AgTl3Te2 (P21/c); PBEsol; shortest interatomic contact: 2.799 Å
IrCo2Cu2Al5 (C2/m); r2SCAN; shortest interatomic contact: 2.389 Å
BaAgSbSe3 (P21/m); PBEsol; shortest interatomic contact: 2.680 Å
Cs4IrO4 (C2/m); r2SCAN; shortest interatomic contact: 1.928 Å
La3Ni4Si2 (C2/m); r2SCAN; shortest interatomic contact: 2.291 Å
NiZn13 (C2/m); r2SCAN; shortest interatomic contact: 2.498 Å
ordered Sn0.5Ge0.5 (C2/m); r2SCAN; shortest interatomic contact: 2.585 Å
HfVO4 (P21/c); r2SCAN; shortest interatomic contact: 1.792 Å
monoclinic FeAsO4; r2SCAN (remark: not the ground state); shortest interatomic contact: 1.676 Å
Y2IrNi (P21/m); PBEsol; shortest interatomic contact: 2.538 Å
RhAg2F8 (C2/m); PBEsol; shortest interatomic contact: 1.884 Å
ScAg8Zn2 (C2/m); r2SCAN; shortest interatomic contact: 2.720 Å
MgAg8Sn2 (C2/m); r2SCAN; shortest interatomic contact: 2.862 Å
AlSb (Cm); PBEsol; shortest interatomic contact: 2.715 Å
Y2Cr2CSi2 (C2/m); r2SCAN; shortest interatomic contact: 1.903 Å
CaCoTeO5 (C2/c); HSE06; shortest interatomic contact: 1.876 Å